Simulation summary

With DD-PBE0 on HSE06 geometries, we obtain for an O-on-N substitution adjacent to an Al-on-B substitution (O(N)–Al(B)) in h-BN (at the measured lattice, charge 0, spin 1/2, about Cs symmetry, nucleus: B with 3 N at 1.44 to 1.45 Å, 2.51 Å from the atom with the most spin, mean of 2 alike) a ¹¹B isotropic HFCC of -1.05 MHz, an A_dip(¹¹B) (A∥ = A_iso + 2A_dip) of -0.76 MHz, a ¹¹B quadrupolar coupling constant CQ of 3.66 MHz and an atomic spin population (Voronoi partitioning) of 0.012 electrons.